Simulation summary

With r2SCAN meta-GGA, we obtain for the (041) Zr2RhB6 surface [Pbam] a γ_surf of 2.12 J/m2.
With r2SCAN meta-GGA, we obtain for the (100) surface of Nd4SmTbTa2N8 [C2/m] a r2SCAN-calculated energy of nondissociative adsorption of NH3 of -0.93 eV.